Calculated properties

ordered Sn$_{0.25}$Si$_{0.75}$ (P3m1, trigonal); PBE; atomic volume: 24.0 Å³ per atom
MnVP (P4/nmm, tetragonal); PET-OMat-S (machine-learned potential); atomic volume: 12.2 Å³ per atom